DFT results

Cr2WTe6 in No. 11 by DFT (PBE) => volume 29.2 Å³ per atom